When the ligand transfer F* + CH3COCl → Cl* + CH3COF, which hands Cl to a top Al atom (originally bonded to 3 O and 3 F) on fluorine-passivated α-Al2O3(0001) with 15.3 fluorine atoms per nm² (surface area of 1.37 nm² per cell) is calculated with HSE06-D3(BJ)//r2SCAN+rVV10 (remark: not checked against measurements; a surface atom is also pulled from its site), the reaction energy from the separated reactants to the adsorbed products, before desorption is 2.11 eV.

We ran RPBE//rev-vdW-DF2 on the elementary reaction Ti(CH3)Cl3(ads) + SiI3(ads) → Ti(CH3)Cl2(ads) + SiClI3(ads) on the Si-terminated (021) surface of C49-TiSi2 in the a < c < b setting (remark: this method puts whole depositions too far uphill; an adsorbed state has a lower form, perhaps behind a barrier; the surface itself rearranges; an adsorbate has partly split) and found that its ΔrE for separately adsorbed species is 0.23 eV.

When the surface reaction CHCHCHCHCC_ads → CCHCHCHCC_ads + H_ads on single-crystal Rh(100) is calculated with rev-vdW-DF2 (remark: not checked against measurements), the ΔrE for separately adsorbed species is -0.10 eV.

When the elementary step cyclo[CCH(O)CHCHCH]* + O* -> cyclo[C(O)CCHCHCH]* + OH* on the Cu(111) surface is calculated with RPBE//rev-vdW-DF2 (remark: not checked against measurements), the ΔrE for separately adsorbed species is -0.48 eV.

We ran optB88-vdW//rev-vdW-DF2 on dissociation of adsorbed Al(Me-amd)(CH3)2 into adsorbed Al(CH3)2 and adsorbed Me-amd on the Al/Ru-terminated (110) surface of RuAl (Me-amd: N,N'-dimethylacetamidinate) (remark: this method puts whole depositions too far uphill) and found that its ΔrE for separately adsorbed species is -0.07 eV.

We ran r2SCAN+rVV10 on the reaction O-H* + O-Pd(hfac)* → (O)2Pd* + Hhfac (later ligand exchange; following O-H* + Pd(hfac)2 → O-Pd(hfac)* + Hhfac; the grafted Pd is bonded to one O and one OH of the surface) on amorphous SiO2 with 4.1 OH per nm² (1.45 nm² cell) (remark: not checked against measurements; may be largely strain; one patch of a glass that a learned potential made) and found that its reaction energy ΔE with the products at infinite separation is 3.50 eV, its ΔE_rxn to the adsorbed products, prior to product desorption is 1.22 eV and its desorption energy of the gas-phase product is 2.28 eV.

When the reaction Zr(CH3O)(MeCp)2(CH3)* + H* → Zr(CH3O)(MeCp)(CH3)* + MeCpH* on Si-terminated ZrSi2(021) (axes c < a < b) (MeCpH: 1-methylcyclopentadiene) is calculated with rev-vdW-DF2 (remark: this method puts whole depositions too far uphill), the ΔrE for separately adsorbed species is -0.58 eV.

We ran rev-vdW-DF2//r2SCAN+rVV10 on the etch step *Ni + *OH + HF(g) → *Ni-F + H2O(g) (HF turning OH into H2O; once the site has reacted with 1 HF) on adsorbate-free NiO(100) (surface area of 1.38 nm² per cell) (remark: not checked against measurements; no Hubbard U; other bonds change too) and found that its minimum ΔE_rxn over the sites sampled (separated reactants → separated products) is 0.16 eV.

When the etch step (*Br)2(*PH)GaBr → the surface without it + GaBr3(g) (GaBr3 leaving; once the site has reacted with 3 HBr) on adsorbate-free GaP(110) (surface area of 1.25 nm² per cell) is calculated with RPBE//r2SCAN+rVV10 (remark: not checked against measurements), the ΔE_rxn (to separated products) is 0.29 eV.

When the reaction Sn-O + NH3 → Sn-NH2 + H-O of one molecule with one Sn-O bond in amorphous SnO2 (at one 2.06 Å bond picked as typical, with the attacked Sn bonded to 5 O, and the leaving O to 3 Sn at angles of 119° and 131° to the bond) is calculated with r2SCAN+rVV10 (remark: this method missed its lab check on reaction energies; a learned potential made the glass; other bonds change too; the search is unsure in glasses with a metal), the ΔrE relative to the infinitely separated molecule and glass, negative if exoergic is 1.97 eV.

We ran optB88-vdW//rev-vdW-DF2 on the reaction Ni(dmap)2* → Ni(CH3N(CH3)CH2C(CH3)O)(dmap)* + H* on Ni/Si-terminated NiSi(010) (axes b < a < c) (dmap: 1-dimethylamino-2-propoxide) (remark: this method puts whole depositions too far uphill) and found that its ΔrE for separately adsorbed species is -0.17 eV.

We ran rev-vdW-DF2//r2SCAN+rVV10 on the etch step (*Ge)(*GeH)2Ge• + BCl3(g) → (*Ge)(*GeH)2GeCl + BCl2(g) (the dangling bond taking Cl from BCl3) on hydrogen-terminated germanium (110) with one Ge-H bond per top-layer atom (simulation cell of 1.36 nm²) (remark: not checked against measurements; the product is barely a minimum) and found that its reaction energy from separated reactants to adsorbed products is 1.07 eV and its desorption energy of the gas-phase product is 0.28 eV.